Calculated properties

[r2SCAN meta-GGA] 2H-WSe₂ (P6₃/mmc, no. 194), N_Se-N_Se associate, 2H phase, at the experimental lattice parameters, q = 0 (remark: such values missed their lab check, which had only other elements): selenium 3d initial-state chemical shift in binding energy, referenced to the perfect lattice and averaged over the 3 atoms in the lower-valued of 2 distinct sets lying 4.3 Å from the centre of the defect = -0.06 eV, Se 3d BE shift vs. defect-free bulk in the initial-state approximation (single atom 4.3 Å from the defect centre, higher-valued of 2 environments at this distance) = -0.02 eV, Se 3d XPS binding energy shift from the pristine host (initial-state approximation, one atom 4.9 Å away from the defect center) = -0.03 eV
[HSE06 hybrid DFT] Sn on In's site with added H near the interface of amorphous HfO2 on amorphous In3GaZn2O8, 1.5 Å into the amorphous In3GaZn2O8 from interface 1 (remark: one site in one model; shallow levels aren't counted): q for E_VBM ≤ E_F ≤ E_CBM in a-In₃GaZn₂O₈ = 2 e
[r2SCAN+rVV10] slab model of the orthorhombic Pca21 HfO₂ (011) surface (free-standing, 12 cation layers), polar c axis, 37 Å² surface cell with 3 H₂O adsorbed per face and 1 H⁺ moved from the P+ face to the P− face (remark: not checked against measurements): effective coordination number in cation layer 7, counted from the positively polarized surface = 6.8, effective coordination number in cation layer 8, counted from the positively polarized surface = 6.8, effective coordination number in cation layer 9, counted from the positively polarized surface = 6.8, effective coordination number in cation layer 10, counted from the positively polarized surface = 6.8, effective coordination number in cation layer 11, counted from the positively polarized surface = 6.8, effective coordination number in cation layer 12, counted from the positively polarized surface = 6.3
[r2SCAN-D4//ωB97X-D3(BJ)] gas-phase dissociative ionization e⁻ + GaHMe → GaH⁺ + CH3 + 2 e⁻ (remark: not checked against measurements): thermodynamic threshold energy at 0 K = 9.85 eV
[DD-PBE0 on HSE06 geometries] quartz (SiO₂) (P3₂21, no. 154), Nᵢ center, charge -2, spin 1/2, about C1 symmetry, nucleus: Si with 4 O at 1.68 to 1.76 Å and 1 N at 1.73 Å, 1.73 Å from the atom with the most spin (remark: this charge is never the stable one; the isotropic part lacks core polarization): isotropic ²⁹Si hyperfine parameter A_iso = 39.2 MHz, axial component b of the ²⁹Si hyperfine tensor (A∥ = a + 2b) = -3.94 MHz
[B2GP-PLYP-D3(BJ)//ωB97X-D3(BJ)] unimolecular gas-phase decomposition of P(NH₂)₂ to P(NH₂) + NH₂ (remark: not checked against measurements; a ground state's spin is unsure): bond strength (BDE, 0 K) = 3.25 eV
[r2SCAN+rVV10 on rescaled PBEsol geometries] Co (P6₃/mmc, no. 194), (112̄6) slab, unreconstructed (0001) vicinal (remark: not checked against measurements): work function φ = 4.43 eV [experimental value: Co (hcp, P63/mmc): work function 5 eV]
[RPBE//r2SCAN+rVV10] Si(111) covered by 1 ML Br (one per top Si atom), etch step (*Si)2SiBr2 → the surface without it + SiBr2(g) (SiBr2 leaving; once the site has reacted with 1 HBr), surface area of 1.15 nm² per cell (remark: not checked against measurements; includes the strain of a crowded layer; other bonds change too): reaction energy excluding product desorption = -1.06 eV